Calculated properties

WC gives rhombohedral TiTaC₂ (titanium tantalum carbide) (R3̄m, No. 166) a volume of 10.5 Å³/atom.